Simulation summary

We ran optB88-vdW//rev-vdW-DF2 on atomic H adsorbed on Ni/Si-terminated NiSi(111) precovered with 1.9 acac per nm² (1.54 nm² cell, acac: acetylacetonate) (remark: the same calculation in rev-vdW-DF2 missed its lab check on clean surfaces) and found that its formation energy w.r.t. H2 gas is -0.59 eV.
When MoO adsorbed on Mo(321) precovered with 16.2 Si per nm² (1.11 nm² cell) is calculated with r²SCAN+rVV10//rev-vdW-DF2 (remark: the same calculation in rev-vdW-DF2 missed its lab check on clean surfaces), the formation energy E_f with respect to solid molybdenum and gaseous H2O and H2 is -0.84 eV and the adsorption energy difference from the bare surface (positive if weaker) is 0.74 eV.
When F occupying the oxygen site in amorphous 1:4:1 In-Ga-Zn oxide (for E_F at the conduction band minimum and ½F2 and ½O2 reservoirs, at the oxygen site formerly bound to gallium at 1.81, 1.93 and 1.94 Å) is calculated with HSE06 (relaxed in HSE06) (remark: a learned potential made the glass; not checked against measurements; one site in one model), the E_form, charge state +1 is -0.19 eV.
We ran DD-PBE0 on N on O's site in amorphous In-Ga-Zn oxide (In:Ga:Zn = 1:3:2) (at an O site originally bonded to Ga at 1.84 Å, Ga at 1.85 Å, Zn at 1.99 Å, Fermi level at the conduction band minimum, against ½N2 and ½O2) (remark: a learned potential made the glass; not checked against measurements, and a related check on crystals missed; a single hole may be bound too weakly; one site in one model) and found that its E_form, charge state 0 is 4.54 eV.
We ran HISS on N occupying the oxygen site in amorphous 2:1:1 In-Ga-Zn oxide (oxygen position formerly bound to gallium (1.87 Å) and indium (2.05, 2.14 Å), electron chemical potential at the CBM, atomic references ½N2 and ½O2) (remark: a learned potential made the glass; not checked against measurements, and a related check on crystals missed; a single hole may be bound too weakly; one site in one model) and found that its E_form, charge state 0 is 4.64 eV.
When CCH2CH2CHCCH2CHC adsorbed on Ir(211) is calculated with r²SCAN+rVV10//rev-vdW-DF2 (remark: the same calculation in rev-vdW-DF2 missed its lab check), the formation energy relative to CH4(g) and H2(g) is 6.49 eV.
When atomic H adsorbed on Ru(0001) precovered with 1.3 dmbd per nm² (1.59 nm² cell, dmbd: 2,3-dimethylbutadiene) is calculated with RPBE//rev-vdW-DF2 (remark: the same calculation in rev-vdW-DF2 missed its lab check on clean surfaces), the formation energy w.r.t. H2 gas is -0.48 eV.
When cyclo[CH2CH2CH2CH2CH] adsorbed on Si-terminated C49-TiSi2(021) (axes a < c < b) is calculated with RPBE//rev-vdW-DF2 (remark: the same calculation in rev-vdW-DF2 missed its lab check), the formation energy relative to CH4(g) and H2(g) is 4.56 eV.
When Al(CH3CH(CH3)O)(C2H5) on the Al-terminated γ-TiAl(110) surface is calculated with RPBE//rev-vdW-DF2 (remark: the same calculation in rev-vdW-DF2 missed its lab check), the E_f (vs. Al(s), CH4(g), H2O(g), H2(g)) is 2.59 eV.
When interstitial O in amorphous Ga-Zn oxide (Ga:Zn = 1:5) (at a site where it rests at charge 0 as a peroxide ion, with O bonded to Zn at 1.93 Å, Zn at 1.95 Å, and O bonded to Zn at 1.95 Å, Ga at 1.98 Å, Fermi level at the conduction band minimum, against ½O2) is calculated with DD-PBE0 (remark: a learned potential made the glass; not checked against measurements, and a related check on crystals missed; a single hole may be bound too weakly; one site in one model), the E_form, charge state -1 is 0.00 eV.
We ran HSE06 (relaxed in HSE06) on N on O's site in amorphous InGaZnO4 of low density (5.24 g/cm³) (at an O site originally bonded to Ga at 1.86 Å, Ga at 1.90 Å, Zn at 2.03 Å, Zn at 2.27 Å, Fermi level at the conduction band minimum, against ½N2 and ½O2) (remark: a learned potential made the glass; not checked against measurements, and a related check on crystals missed; one site in one model) and found that its E_form, charge state 0 is 4.67 eV and its E_form, charge state -1 is 3.28 eV.
When interstitial O in a non-crystalline In-Ga-Zn mixed oxide (In:Ga:Zn = 3:1:2 by moles of metal) (at a site where it rests at charge 0 as a peroxide ion, with O bonded to Ga at 1.95 Å, Zn at 2.38 Å, and O bonded to Zn at 1.98 Å, In at 2.40 Å, In at 2.50 Å, Fermi level at the conduction band minimum, against ½O2) is calculated with HSE06 (relaxed in HSE06) (remark: a learned potential made the glass; not checked against measurements, and a related check on crystals missed; one site in one model), the E_form, charge state 0 is 0.53 eV.
We ran RPBE//rev-vdW-DF2 on CH3C(CH2)CH2 adsorbed on Mo/N-terminated β-Mo2N(001) (remark: the same calculation in rev-vdW-DF2 missed its lab check) and found that its formation energy relative to CH4(g) and H2(g) is 3.58 eV.
We ran optB88-vdW//rev-vdW-DF2 on Mo(OH) adsorbed on Si-terminated hexagonal MoSi2(10-11) (remark: the same calculation in rev-vdW-DF2 missed its lab check) and found that its formation energy E_f with respect to solid molybdenum and gaseous H2O and H2 is -0.52 eV.
We ran rev-vdW-DF2 on AlH(CH3)2Br adsorbed on Al-terminated Al3Ta(110) (remark: this method missed its lab check) and found that its E_f (vs. Al(s), HBr(g), CH4(g), H2(g)) is -1.38 eV.
We ran optB88-vdW//rev-vdW-DF2 on Si(CH3)2 on Co(0001) (remark: the same calculation in rev-vdW-DF2 missed its lab check) and found that its energy of formation from CH4(g), SiH4(g) and H2(g) is -0.49 eV.